First-principles data

A Si substitutional on Al (Si_Al) in D019 YAl3 [P6_3/mmc, No. 194] (1 in every 18 substituted) was studied in LAK (remark: doubtful: it includes the strain energy of another functional's geometry), where its substitutional energy equals 0.14 eV.
The (110) surface of Sc3Co2Pd [P4/mmm] (6.7 Å film) was studied in PBEsol+DMFT, where its largest long-lived d-shell local moment in the paramagnetic state equals 0.358 μ_B, its maximum instantaneous local moment of a d shell equals 1.448 μ_B and its QP mass enhancement equals 1.348.
Within DFT-PBEsol, tetragonal Mg2MnCoNi4N2 [I4/mmm, No. 139] (remark: not the ground state) is found to have a calculated electronic band gap of 0.00 eV.
Within DFT-PBEsol, a Pt substitutional on Pd (Pt_Pd) (site 2 of 3) in monoclinic NbPd5 intermetallic [C2/m, No. 12] (5% Pt doping) is found to have an average DOS within approximately ±0.4 eV of the Fermi level of 0.793 states/eV per atom.
Within r²SCAN+D3(BJ), Sn2S3Te [Pmc21] is found to have an average DOS within approximately ±0.4 eV of the Fermi level of 0.103 states/eV per atom.
A vanadium substitutional on Mn (5-fold site) in η-Mn3N2 (6.67% V doping) was studied in DFT-r2SCAN (remark: not the ground state; doubtful), where its unit-cell parameter a equals 2.905 Å, its cell parameter along the c axis equals 12.16 Å, its average nearest-neighbor distance at the 5-coordinate dopant site equals 2.060 Å and its ΔV/V (per-atom volumes) equals -0.950 %.
A Fe substitutional on W (Fe_W) in tetragonal calcium tungsten oxide (CaWO4) [I4_1/a, No. 88] (12.5% Fe doping) was studied in DFT-HSE06, where its calculated max. energy gap near EF equals 3.519 eV, its calculated E_LUMO − E_HOMO equals 3.519 eV, its total spin magnetic moment of the cell equals 2 μ_B and its highest spin magnetic moment among all atomic sites equals 1.522 μ_B.
Within rVV10, Ti substituting for Nb (site 2 of 2) in NbSe2 [P63/mmc] (8.33% Ti) is found to have an average DOS within approximately ±0.4 eV of the Fermi level of 0.601 states/eV per atom, an electron spin polarization in an energy window around EF of 2.21 %, a total spin magnetic moment of the cell of 2.256 μ_B and a highest spin magnetic moment among all atomic sites of 0.512 μ_B.
a (001)-oriented rutile HfO2 surface (9.6 Å thick) was studied in HSE06@PBE, where its calculated electronic band gap equals 5.52 eV. As measured, bulk HfO2 (phase not stated) has a band gap of 6.0 eV.
Within MVS, orthorhombic Ta4W3Ru intermetallic [Pmmm, No. 47] is found to have an average DOS within approximately ±0.4 eV of the Fermi level of 0.482 states/eV per atom.
A F substitutional on O (F_O) (site 6 of 12) in gamma-CuMoO4 (1 in every 24 substituted) was studied in DFT-r2SCAN, where its total spin magnetic moment of the cell equals 5 μ_B and its highest spin magnetic moment among all atomic sites equals 0.672 μ_B.
A (100)-oriented surface of tetragonal lanthanum copper aluminum silicide (LaCuAlSi2) [I-4m2, No. 119] (6.1 Å thick) was studied in DFT-PBEsol, where its average DOS within approximately ±0.2 eV of the Fermi level equals 0.521 states/eV per atom.